- InGaZnO4 (amorphous), O atom (bonded to 2 In, 1 Ga and 1 Zn; 3.44 Å from the defect) at interstitial H (charge +1; as a hydroxyl; nearest metals Zn at 2.4 Å, Ga at 2.5 Å, In at 2.8 Å, In at 2.9 Å and Zn at 2.9 Å): HSE06 on r2SCAN geometries (remark: such values missed their lab check; a learned potential made the glass; includes a lasting rearrangement of the glass) ¹⁷O quadrupole coupling C_Q (eQV_zz/h) 1.91 MHz